Computed values

Cr2Zr2SnO12 (Pbcn); r2SCAN meta-GGA; magnetic moment per atom: 0.00 Bohr magnetons per atom
LaSi (I41/amd); revTPSS; magnetic moment per atom: 0.00 Bohr magnetons per atom
AsNO (Pmn21, #31); r2SCAN+rVV10; magnetic moment per atom: 0.00 Bohr magnetons per atom
Ge2Tc4Zr (P42/mnm, #136); DFT (PBEsol); magnetic moment per atom: 0.00 Bohr magnetons per atom
Pt4AlGe3 (Pm); r2SCAN meta-GGA; magnetic moment per atom: 0.00 Bohr magnetons per atom
In2N3Nb2Ti2 (P-3m1, #164); r2SCAN meta-GGA; magnetic moment per atom: 0.00 Bohr magnetons per atom
cuprous aluminum chloride (P-42c, #112); HSE06 hybrid DFT; magnetic moment per atom: 0.00 Bohr magnetons per atom
C2Y3 (C2/m, #12); r2SCAN meta-GGA (remark: the magnetic order is undecided); magnetic moment per atom: 0.20 Bohr magnetons per atom
Ti4Al2Bi (P4/mmm); r2SCAN meta-GGA; magnetic moment per atom: 0.06 Bohr magnetons per atom
Al2CaTe4 (R-3m, #166); optB88-vdW; magnetic moment per atom: 0.00 Bohr magnetons per atom
CaYSbTe (P4/mmm); r2SCAN meta-GGA; magnetic moment per atom: 0.00 Bohr magnetons per atom
BST 50/50 (P4/mmm, #123); HSE06 hybrid DFT; magnetic moment per atom: 0.00 Bohr magnetons per atom
Cs3InI4 (Im-3m); r2SCAN+rVV10; magnetic moment per atom: 0.00 Bohr magnetons per atom
O4PbZr (P21, #4); r2SCAN meta-GGA; magnetic moment per atom: 0.00 Bohr magnetons per atom
CdMnNi2Sb2 (I-42d, #122); r2SCAN meta-GGA; magnetic moment per atom: 0.69 Bohr magnetons per atom
Cs2SrP2O6 (R-3m); r2SCAN meta-GGA; magnetic moment per atom: 0.00 Bohr magnetons per atom
Fe2RhAu2 (I4/mmm); r2SCAN meta-GGA (remark: the magnetic order is undecided); magnetic moment per atom: 1.51 Bohr magnetons per atom
Hf3ZrO (Cm); r2SCAN meta-GGA; magnetic moment per atom: 0.00 Bohr magnetons per atom
Ac2GaN3 (Cmc21, #36); r2SCAN+rVV10; magnetic moment per atom: 0.00 Bohr magnetons per atom
Ba2P3Ta (Cmcm, #63); r2SCAN meta-GGA; magnetic moment per atom: 0.00 Bohr magnetons per atom
NiCo4Te10 (C2/m); DFT (PBEsol); magnetic moment per atom: 0.00 Bohr magnetons per atom
Cu16O32TiY7 (P1, #1); r2SCAN+U (remark: the magnetic order is undecided); magnetic moment per atom: 0.05 Bohr magnetons per atom
CsGe5Y4 (Cmcm, #63); DFT (PBEsol); magnetic moment per atom: 0.00 Bohr magnetons per atom
dibarium nitride (R3m, #160); r2SCAN+rVV10; magnetic moment per atom: 0.00 Bohr magnetons per atom